{"compound": "cluster of 4 tungsten atoms on hydroxylated monoclinic HfO2(-111) with 2.3 terminal OH per nm² and 2.3 bridging OH per nm²", "system": "putative global minimum, unreacted with the surface", "method": "PBEsol", "remark": "the same calculation in r2SCAN+rVV10 missed its lab check; rests on an intact structure that is metastable against reacting with the surface; a cluster reacted with the surface in this method", "binding energy per atom against isolated adatoms (positive if bound) [eV]": 2.79, "energy per atom relative to the bulk metal [eV]": 3.46, "binding energy per atom against free atoms (positive if bound) [eV]": 5.68}
{"compound": "gaseous MoCl6", "system": "name: molybdenum hexachloride", "method": "binary-encounter-Bethe (BEB) theory on G0W0 levels//ωB97X-D3(BJ)", "remark": "not checked against measurements", "total electron-impact ionization cross section at 12 eV [Å²]": 0.452, "total electron-impact ionization cross section at 15 eV [Å²]": 3.80, "total electron-impact ionization cross section at 20 eV [Å²]": 10.4, "total electron-impact ionization cross section at 30 eV [Å²]": 18.6, "total electron-impact ionization cross section at 50 eV [Å²]": 24.8, "total electron-impact ionization cross section at 70 eV [Å²]": 25.7}
{"compound": "Hf(NH3)F4* dissociation to Hf(NH2)F4* + H* on the HfN(100) surface exposing both Hf and N", "method": "r2SCAN+rVV10//rev-vdW-DF2", "remark": "the same calculation in rev-vdW-DF2 missed its lab check", "activation barrier from the adsorbed reactant [eV]": 1.08}
{"compound": "(2×2) phase of fcc-site O on Pt(111) at 1/4 ML coverage", "system": "C atom (in C2H3O; bonded to 3 H and C) of reacted acetic acid (split into C2H3O (on O and Pt) and OH (on Pt)), adsorbed at a surface density of 0.94 × 10¹⁴ per cm²", "method": "PBEsol ΔSCF on r2SCAN+rVV10 geometries", "remark": "not checked against measurements; other products may be lower", "core-level C 1s binding-energy shift (relative to C bonded to 3 H and C in gaseous AcOH, after adding the adsorbate-free surface's work function) [eV]": -1.34}
{"compound": "BN in the cubic F-43m structure with 1.56% of the B atoms replaced by Zn (1.3×10²¹ cm⁻³)", "system": "neutral dopants on a regular lattice, r2SCAN cell of the dopant-free crystal, SOC off", "method": "TASK on r2SCAN geometries", "remark": "not checked against measurements; its carriers are neither clearly free nor bound; the valence band edge is ill-defined", "shift on doping of the lowest level into which the valence band edge splits (minority spin) [eV]": -0.277, "spectral weight of the lowest level into which the valence band edge splits (minority spin) [%]": 54, "shift on doping of the second-lowest level into which the valence band edge splits (minority spin) [eV]": 0.434, "spectral weight of the second-lowest level into which the valence band edge splits (minority spin) [%]": 43}
{"compound": "2H-MoSe2 (P63/mmc) with 6.25% of the Se atoms replaced by S (2.0×10²¹ cm⁻³)", "system": "bulk layered material, ordered neutral dopants, lattice constants fixed at pristine r2SCAN+rVV10 values, SOC neglected", "method": "HSE06 on r2SCAN+rVV10 geometries", "remark": "not checked against measurements", "shift on doping of the lowest level into which the conduction band edge splits [eV]": 0.008, "spectral weight of the lowest level into which the conduction band edge splits [%]": 82, "shift on doping of the second-lowest level into which the conduction band edge splits [eV]": 0.069, "spectral weight of the second-lowest level into which the conduction band edge splits [%]": 13}
{"compound": "the reaction SiH3CH3* → CH3* + SiH3* on Ru/Si-terminated CsCl-type RuSi(110) precovered with 8.2 CH3 per nm²", "system": "0.97 nm² cell", "method": "rev-vdW-DF2", "remark": "the saddle has no imaginary mode on a rigid slab; the surface itself rearranges; the layer rearranges into a higher form than its reference, and a lower one may exist; the saddle is mainly another motion than the bond's breaking", "C-Si distance in the transition state (breaking bond) [Å]": 2.88, "net Bader charge on the adsorbate in the transition state [e]": -0.22, "zero-point correction to the forward barrier [eV]": -0.02}
{"compound": "Y,Nb co-doped antipolar orthorhombic Pbca ZrO2 with 6.25% Y and 6.25% Nb on the cation sites", "system": "coherent with the (001) plane of the polar phase at +2% biaxial strain, in its own most stable orientation, one SQS supercell (Zr28Y2Nb2O64)", "method": "HSE06 on r2SCAN+rVV10 geometries", "remark": "not checked against measurements", "theoretical band gap (counting any defect levels) [eV]": 4.62}